{"formula": "Ti2SiGeO8", "sg": "Pmma", "case": "lattice parameters set to Sn2SiGeO8 values", "xc": "N12", "electron effective mass m* [mₑ]": 0.73}
{"formula": "CdLi2SiS2Te2", "sg": "C2", "xc": "HSE06", "electron effective mass m* [mₑ]": 0.22}
{"formula": "AlGeTe3", "sg": "P-31m", "xc": "r2SCAN+rVV10", "remark": "doubtful", "electron effective mass m* [mₑ]": 0.29}
{"formula": "C4H6O2Se2", "sg": "P-1", "case": "lattice parameters set to C4H6O2S2 values", "xc": "rVV10", "electron effective mass m* [mₑ]": 3.21}
{"formula": "GaAl6P4As3", "sg": "R3m", "case": "+1.6% biaxial strain parallel to (0001)", "xc": "GGA-PBEsol", "electron effective mass m* [mₑ]": 0.34}
{"formula": "Al3Ga5Sb6As2", "sg": "Cm", "xc": "r²SCAN", "remark": "doubtful", "electron effective mass m* [mₑ]": 0.06}
{"formula": "C4H12I4N2", "sg": "P-1", "xc": "rVV10", "remark": "doubtful", "electron effective mass m* [mₑ]": 1.25}
{"formula": "spinel Ga2ZnO4", "xc": "LDA", "electron effective mass m* [mₑ]": 0.24}
{"formula": "XeF2", "sg": "I4/mmm", "case": "-0.75% strain applied along the [001] axis", "xc": "r2SCAN+rVV10", "electron effective mass m* [mₑ]": 1.44}
{"formula": "ThK4S4", "sg": "C2/m", "xc": "r²SCAN", "electron effective mass m* [mₑ]": 0.68}
{"formula": "Ta2MgO6", "sg": "P42/mnm", "case": "ε = +3% along [110], all other strain components zero", "xc": "GGA-PBEsol", "electron effective mass m* [mₑ]": 1.55}
{"formula": "PbSrCl6", "sg": "R-3m", "case": "lattice parameters set to SrPtCl6 values", "xc": "r2SCAN+D3(BJ)", "electron effective mass m* [mₑ]": 0.20}
{"formula": "LuCaNaH6", "sg": "P-6", "case": "+0.8% biaxial strain parallel to (11-20)", "xc": "GGA-PBEsol", "remark": "doubtful", "electron effective mass m* [mₑ]": 1.06}
{"formula": "NiGeO3", "sg": "R-3", "xc": "r²SCAN", "electron effective mass m* [mₑ]": 2.82}
{"formula": "AlKSe2", "sg": "I-42d", "xc": "GGA-PBEsol", "electron effective mass m* [mₑ]": 0.25}
{"formula": "GaAuS2", "sg": "I-42d", "xc": "HSE06", "electron effective mass m* [mₑ]": 0.12}
{"formula": "C2H7NS", "sg": "Cc", "case": "at 3 GPa", "xc": "HSE06+D3", "remark": "doubtful: two programs disagree under rVV10", "electron effective mass m* [mₑ]": 1.34}
{"formula": "O1-NiO2", "sg": "P-3m1", "case": "+3% uniaxial strain along [0001], other dimensions held", "xc": "HSE06+D3", "electron effective mass m* [mₑ]": 0.89}
{"formula": "Ta2Lu3Y3O14", "sg": "C2", "case": "+2.4% shear, axes [010] and [001]", "xc": "GGA-PBEsol", "electron effective mass m* [mₑ]": 1.15}
{"formula": "C4H4AlI3N2", "sg": "P-1", "case": "lattice parameters set to C4H4GaI3N2 values", "xc": "optPBE-vdW", "remark": "doubtful", "electron effective mass m* [mₑ]": 4.76}
{"formula": "BiYLa2O4Te2", "sg": "Amm2", "case": "-2% strain applied along the [010] axis", "xc": "r²SCAN", "electron effective mass m* [mₑ]": 1.00}
{"formula": "C2As2F12N2Te4", "sg": "P21/c", "case": "pressure: 8 GPa", "xc": "r2SCAN+rVV10", "electron effective mass m* [mₑ]": 0.67}
{"formula": "OCl2", "sg": "I41/amd", "case": "pressure: 0.5 GPa", "xc": "GLLB-SC", "electron effective mass m* [mₑ]": 1.32}
{"formula": "C4H8N2O4", "sg": "C2/m", "case": "+3.6% shear strain between [100] and [010]", "xc": "HSE06+D3", "remark": "doubtful", "electron effective mass m* [mₑ]": 1.71}